DFT results

tetragonal Heusler CoRh₂Sb(100) surface, film thickness 5.9 Å; PET-OMat-S (machine-learned potential); E_surf: 1.56 J m-2
V2IrTe6 in C2/m, (010) surface, 4.0 Å film; DFT-PBEsol; E_surf: 0.71 J m-2
Cd₂SrK₂O₄(010) surface in C2/m, monoclinic, film thickness 5.6 Å; r²SCAN+D3(BJ)-ATM; E_surf: 0.79 J m-2
Zn₂ZrSc(110) surface in P4/mmm, tetragonal, film thickness 4.6 Å; BLYP; E_surf: 1.30 J m-2